Task: estimate the MACE-MPA-0 (machine-learned potential) result for Mg2ZnC3N6 [#12] (at 4 GPa).
Answer: cell volume per atom 11 Å³ per atom